First-principles data

orthorhombic InI2 (Pnna) by HSE06+D3 -> calculated direct gap E_g^dir 2.10 eV, density ρ 5.04 g cm⁻³, energy above the convex hull of competing phases 1 meV/atom [lab value: density 4.71 g/cm³ (298 K)]
rhombohedral Cs2Re2S5 (R-3c) by HSE -> calculated direct gap E_g^dir 1.79 eV
tetragonal GaSiO3 (I41/a) by HSE -> calculated direct gap E_g^dir 4.44 eV
hexagonal NaNbO2 (P63/mmc) by HSE -> calculated direct gap E_g^dir 2.41 eV
K2BaSnTe4 (P21212), no spin by HSE -> calculated direct gap E_g^dir 1.72 eV, density ρ 4.43 g cm⁻³ [lab value: K2BaSnTe4 (cubic): density 4.745 g/cm³ (single crystal, calculated from X-ray cell)]
orthorhombic NdFeO3 (Pnma) by HSE (remark: 4f levels left out) -> calculated direct gap E_g^dir 3.63 eV, calculated band-gap energy (incl. SOC) 3.62 eV [lab value: optical gap 2.06 eV (orthorhombic)]
monoclinic RbCrUO6 (P21/c) by r2SCAN+U -> calculated direct gap E_g^dir 1.88 eV
triclinic Cs2U3O8(TeO3)2 (P-1) by HSE -> calculated direct gap E_g^dir 4.05 eV